Bi₄La₂Rh (P4̄m2); r2SCAN+rVV10; colour CIELAB (L*): 72; colour CIELAB (a*): 10; colour CIELAB (b*): 8; colour CIELAB (C*): 13
Ge₄InLa₄Ni₂ (C2/m); r2SCAN; volume: 22.8 Å³/atom
BiGe2Te4 (Cmcm); r2SCAN+rVV10; resistivity times mean free path along worst axis: 42.4 ×10⁻¹⁶ Ω m²
La2SnF8 (C2/m); r2SCAN; elastic constant (C46): 1.3 GPa
AlRhRuTa (F4̄3m); r2SCAN; log moment slope with log volume: 5.77; hydrostatic bulk modulus: 236 GPa
HfFeCo4 (F-43m); r2SCAN; bulk modulus: 190 GPa
CuGa5 (I4/mcm); r2SCAN; states at the Fermi level per eV per atom of its element (Cu 3d): 0.10; states at the Fermi level per eV per atom of its element (Ga 4s): 0.095; states at the Fermi level per eV per atom of its element (Ga 4p): 0.19
Pb5InBr11 (C2/m); r2SCAN+rVV10; mean Bader charge (Pb): 1.20 e; mean Bader charge (In): 0.79 e; mean Bader charge (Br): -0.62 e